First-principles data

- CdSiTe2 [#187]: LDA (VWN) (remark: doubtful) density of electronic states g(E) within roughly 0.2 eV on either side of the Fermi level 0.104 states/eV per atom
- A15 V3Ga, -1% (001) biaxial strain: DFT-PBE density of electronic states g(E) within roughly 0.2 eV on either side of the Fermi level 1.832 states/eV per atom, maximum site-projected spin moment 0.000 μ_B, strain energy E_s 1.835 meV/atom, average in-plane normal stress (+ tensile, − compressive) -1.967 GPa
- NaCl-type InSb: DFT-PBEsol density of electronic states g(E) within roughly 0.2 eV on either side of the Fermi level 0.619 states/eV per atom, average electron speed at the Fermi level 10.21 10⁵ m/s
- PtPdSi [P3m1], +4.5% shear strain between [1-100] and [0001]: DFT-PBE density of electronic states g(E) within roughly 0.2 eV on either side of the Fermi level 0.283 states/eV per atom, strain energy E_s 8.043 meV/atom, τ 3.674 GPa
- Hf2Si3N5 [#139]: rSCAN density of electronic states g(E) within roughly 0.2 eV on either side of the Fermi level 0.199 states/eV per atom
- TiMo3N4 [P2/m], on the lattice of HfMo3N4: BLYP density of electronic states g(E) within roughly 0.2 eV on either side of the Fermi level 0.524 states/eV per atom
- rhombohedral Ni3Se2, -0.5% (0001) biaxial strain: DFT-PBE density of electronic states g(E) within roughly 0.2 eV on either side of the Fermi level 0.440 states/eV per atom, strain energy E_s 0.648 meV/atom, average in-plane normal stress (+ tensile, − compressive) -1.197 GPa
- Pt7Ag [#225]: r2SCAN+SOC density of electronic states g(E) within roughly 0.2 eV on either side of the Fermi level 1.192 states/eV per atom
- Ti2VPt [#225]: DFT-r2SCAN density of electronic states g(E) within roughly 0.2 eV on either side of the Fermi level 0.693 states/eV per atom, average electron speed at the Fermi level 2.819 10⁵ m/s, DOS spin polarization near E_F -67.85 %, G_H 71.43 GPa, aggregate Young's modulus Y (VRH) 187.0 GPa, c11 261.4 GPa
- SnGe [#225]: DFT-PBE density of electronic states g(E) within roughly 0.2 eV on either side of the Fermi level 0.551 states/eV per atom
- Ir2Pt2GeSi3 [#6], [100] axis strained uniaxially by +1%: vdW-DF density of electronic states g(E) within roughly 0.2 eV on either side of the Fermi level 0.157 states/eV per atom
- Si5C3Ge2 [#160], at 1.5 GPa: DFT-PBEsol density of electronic states g(E) within roughly 0.2 eV on either side of the Fermi level 0.223 states/eV per atom